Simulation summary

Mg2ZnO3 in P-3m1, #164; AFQMC on cohesion (with the RPA's size correction); E_coh (AFQMC) 4.66 eV atom⁻¹; correlation share of E_coh 33 %
Rb2SiI6 in Fm-3m, #225; AFQMC on cohesion (with the RPA's size correction); E_coh (AFQMC) 2.597 eV atom⁻¹; correlation share of E_coh 48 %
ordered Ga0.5Al0.5Sb in R3m, #160; AFQMC on cohesion (with the RPA's size correction); E_coh (AFQMC) 3.31 eV atom⁻¹; correlation share of E_coh 50 %
SnGeSe2 in Pmc21; AFQMC on cohesion (with the RPA's size correction); E_coh (AFQMC) 3.495 eV atom⁻¹; correlation share of E_coh 57 %
Rb2Ca(TeO3)2 in R-3m; AFQMC on cohesion (with the RPA's size correction); E_coh (AFQMC) 4.09 eV atom⁻¹; correlation share of E_coh 50 %
Ra3In2O5F2 in I4/mmm, #139; AFQMC on cohesion (with the RPA's size correction); E_coh (AFQMC) 4.79 eV atom⁻¹; correlation share of E_coh 38 %
ZnGeAsP in I212121, #24; AFQMC on cohesion (with the RPA's size correction); E_coh (AFQMC) 3.193 eV atom⁻¹; correlation share of E_coh 54 %
AlSiCN in P3m1, #156; AFQMC on cohesion (with the RPA's size correction); E_coh (AFQMC) 6.13 eV atom⁻¹; correlation share of E_coh 32 %
LiAlTe2 in I-42d; AFQMC on cohesion (with the RPA's size correction); E_coh (AFQMC) 3.38 eV atom⁻¹; correlation share of E_coh 36.6 %
MgZrN2 in I41/amd, #141; AFQMC on cohesion (with the RPA's size correction); E_coh (AFQMC) 5.92 eV atom⁻¹; correlation share of E_coh 40 %
wurtzite gallium(III) nitride; AFQMC on cohesion (with the RPA's size correction); E_coh (AFQMC) 4.61 eV atom⁻¹; correlation share of E_coh 46 %; vs expt.: cohesive energy = 4.64 eV per atom (wurtzite)
CdAl4P4Se in I-4, #82; AFQMC on cohesion (with the RPA's size correction); E_coh (AFQMC) 3.916 eV atom⁻¹; correlation share of E_coh 40 %
BiMg2InO6 in R3, #146; AFQMC on cohesion (with the RPA's size correction); E_coh (AFQMC) 4.479 eV atom⁻¹; correlation share of E_coh 46 %
strontiofluorite (strontium fluoride); AFQMC on cohesion (with the RPA's size correction); E_coh (AFQMC) 5.37 eV atom⁻¹; correlation share of E_coh 24 %; vs expt.: cohesive energy = 5.3 eV per atom
aluminium arsenate in I-4, #82; AFQMC on cohesion (with the RPA's size correction); E_coh (AFQMC) 5.17 eV atom⁻¹; correlation share of E_coh 39 %
BaBi2O6 in P-31m, #162; AFQMC on cohesion (with the RPA's size correction); E_coh (AFQMC) 4.072 eV atom⁻¹; correlation share of E_coh 61 %
HgInPSe in R3m, #160; AFQMC on cohesion (with the RPA's size correction); E_coh (AFQMC) 2.626 eV atom⁻¹; correlation share of E_coh 53 %
rocksalt calcia; AFQMC on cohesion (with the RPA's size correction); E_coh (AFQMC) 5.52 eV atom⁻¹; correlation share of E_coh 33 %; vs expt.: cohesive energy = 1062 kJ/mol, or 5.503 eV per atom (standard enthalpy of atomisation)
alpha-copper gallium oxide; AFQMC on cohesion (with the RPA's size correction); E_coh (AFQMC) 4.603 eV atom⁻¹; correlation share of E_coh 45 %
stannite Cu2BeSnS4; AFQMC on cohesion (with the RPA's size correction); E_coh (AFQMC) 3.94 eV atom⁻¹; correlation share of E_coh 44 %
α-cristobalite gallium orthophosphate; AFQMC on cohesion (with the RPA's size correction); E_coh (AFQMC) 5.22 eV atom⁻¹; correlation share of E_coh 36 %
K4ZnAs2 in R-3m; AFQMC on cohesion (with the RPA's size correction); E_coh (AFQMC) 2.04 eV atom⁻¹; correlation share of E_coh 50.9 %
CaZrN2 in R-3m, #166; AFQMC on cohesion (with the RPA's size correction); E_coh (AFQMC) 6.18 eV atom⁻¹; correlation share of E_coh 41 %
ilmenite potassium metaantimonate; AFQMC on cohesion (with the RPA's size correction); E_coh (AFQMC) 4.141 eV atom⁻¹; correlation share of E_coh 51 %